## bare cubic TaN(100), distorted, surface Ta atom (bonded to 5 N, and to O of the adsorbate; 0.5 Å below the adsorbate-free surface's top heavy atom; one of 2 alike) beside reacted acetylacetone (enol) (split into C5H7O (on Ta) and OH (on Ta)), coverage 0.65 per nm²
r²SCAN ΔSCF on r²SCAN+rVV10 geometries results
remark: its lab check passed, but had no case like this; the thin slab distorts; the surface is metastable, as it has a lower form; the slab is probably too thin, so it may be 0.4 eV off; other products may be lower
core-level Ta 4f7/2 binding-energy shift (relative to the substrate's own line): 0.10 eV
initial-state part of the Ta 4f7/2 shift (relative to the substrate's own line): -0.07 eV
final-state (screening) part of the Ta 4f7/2 shift (relative to the substrate's own line): 0.17 eV